First-principles data

compound	symmetry	functional	me* [m_0]
SmVO4 (samarium vanadate)	I4_1/a	r2SCAN meta-GGA	3.10